With RPBE//r2SCAN+rVV10, we obtain for the reaction In(N2H4)2* + 3 F* → In vacancy + InF3(N2H4)2(g) at a top In atom (originally bonded to 6 F) on InF$_{3}$ (01$\bar{1}$2) surface (A = 1.17 nm² per surface cell) (remark: not checked against measurements; a state may be metastable) an E$_{des}$ of the etch product of 2.17 eV.
With ωB97X-D3(BJ), we obtain for the gas-phase ligand exchange NbI5 + Al(CH3)2Cl → NbClI4 + Al(CH3)2I a length of the reacting Nb–I bond in the first reactant of 2.60 Å, a Mayer bond index for the Nb-I bond that reacts in the first reactant of 1.27, a Hirshfeld charge of Nb in the first reactant of 0.46 e, a length of the reacting Al–Cl bond in the second reactant of 2.11 Å, a Mayer bond order in reactant 2 of the Al–Cl bond involved in the reaction of 1.14 and a q(Al) (Hirshfeld, second reactant) of 0.58 e.
With r2SCAN+rVV10//rev-vdW-DF2, we obtain for cyclo[CH(SiI$_{2}$)CHCHCHCH]* → cyclo[CH(SiI)CHCHCHCH]* + I* on the Si-terminated ZrSi$_{2}$(021) surface (axes c < a < b) (remark: the same calculation in rev-vdW-DF2 missed its lab check; the saddle is mainly another motion than the bond's breaking) an activation energy (E$_{a}$) relative to the adsorbed reactant state of 0.12 eV.
Calculations on a perfect crystal of C11b WSi2 (T = 0 K, pulled ⊥ (112), fixed transverse lattice, no shear, minimal cell (no slip possible), σ > 0 in tension) with DFT-r2SCAN yield a normal stress at 15.75% strain of 36.9 GPa, a normal stress at 16.5% strain of 36.5 GPa, a normal stress at 18% strain of 35.2 GPa, a normal stress at 21% strain of 31.5 GPa and a normal stress at 24% strain of 28.1 GPa.
With ωB97X-D3(BJ), we obtain for the gas-phase reaction MoI$_{4}$ + HCOOH → Mo(HCOO)I$_{3}$ + HI a length of the reacting Mo–I bond in the first reactant of 2.53 Å, a Mayer bond index for the Mo-I bond that reacts in the first reactant of 1.28, a Hirshfeld charge of Mo in the first reactant of 0.34 e, a length of the reacting H–O bond in the second reactant of 0.97 Å and a Mayer bond order in reactant 2 of the H–O bond involved in the reaction of 0.95.
With B3LYP-D4/C-PCM, we obtain for the intermediate in the aqueous cleavage of the Ti-O bond of Ti(OH)3-OTi(OH)3 (a cluster model of TiO2) by F⁻ (1 further explicit water, etchant at 1 mol/L, a path on which the metal first binds the new group; at this point: with the bond whole and a new group other than water on the metal) a Ti–O distance to the leaving group of 1.864 Å, a Ti–F distance to the incoming group of 1.848 Å and an angle θ between the newly formed bond and the bond to the leaving group (LG) of 109 °.
With DFT-r2SCAN, we obtain for the 11 O atoms (those within 4 Å of the defect) at interstitial H (charge -1; as H on metal; nearest metals Zn at 1.7 Å, Zn at 1.7 Å, In at 3.2 Å, In at 3.2 Å and Zn at 3.5 Å) in amorphous In-Ga-Zn-O (In:Ga:Zn = 2:1:2) (remark: not checked against measurements; a learned potential made the glass; usually not the lowest form at this charge; without the cell's charged background, about 0.2 eV higher per unit of positive charge) an initial-state contribution to the mean oxygen 1s binding-energy shift from the same atoms in the absence of the defect of 0.02 eV.
Calculations on an ordered substitutional alloy with Mg occupying 1/16 of the W sites in W (tungsten) (Im$\bar{3}$m) (W$_{15}$Mg (Pm-3m), neutral cell) with DFT-PBEsol yield a mean a-axis lattice parameter in terms of the host cell of 3.154 Å.